PBEsol run on w-GaN with 2.08% P on the anion sublattice, stress: 0, cell: Ga₄₈PN₄₇, polarization switching: homogeneous, path: via layered hexagonal (remark: not checked against measurements) finished: ferroelectric switching barrier = 469.9 meV per formula unit, energy difference between the reversed and initial states at fixed dopant positions = 0.0 meV per formula unit, spontaneous polarization Ps (half the switched charge along c) = 132.7 μC/cm²
LDA run on magnesium- and titanium-codoped wurtzite AlN, with 16.7% and 16.7% of cation sites occupied, respectively, (0001) thin film, in-plane biaxial strain -2%, one Al₃₂Mg₈Ti₈N₄₈ quasirandom supercell, homogeneous ferroelectric switching along the path through the planar h-BN-like configuration (remark: not checked against measurements) finished: ferroelectric switching barrier = 372.8 meV per formula unit, energy difference between the reversed and initial states at fixed dopant positions = -1.3 meV per formula unit, spontaneous polarization Ps (half the switched charge along c) = 136.2 μC/cm²